| crystal | symmetry | theory | remark | energy change from FM to the most stable non-FM ordering [meV per magnetic atom] |
|---|---|---|---|---|
| rhombohedral CuCrF$_{6}$ | R$\bar{3}$ | r2SCAN+U | - | -136 |
| triclinic AgCoF$_{6}$ | P$\bar{1}$ | DFT (r2SCAN) | - | 18 |
| cubic ZnMnCr$_{4}$S$_{8}$ | F$\bar{4}$3m | DFT (r2SCAN) | - | -3 |
| rhombohedral Y$_{3}$RuO$_{6}$ | R$\bar{3}$ | DFT (r2SCAN) | the magnetic order is undecided | -1 |